YNi₂Ga (space group R3̄m) by r2SCAN-L → formation energy per atom -0.5 eV/atom